DFT results

## amorphous SiO2 of low density, one N2 molecule, at one cell's lowest site, centred 3.29 Å from the nearest atom of the undisturbed glass, closest contact N to O 3.29 Å, at rest
r2SCAN+rVV10 results
remark: the glass is a bond-switching model
sum of the net Bader charges of the molecule's atoms: 0.00 e
intramolecular bond length: 1.112 Å
greatest distance moved by any atom of the glass: 0.02 Å
distortion energy of the glass matrix: 0.00 eV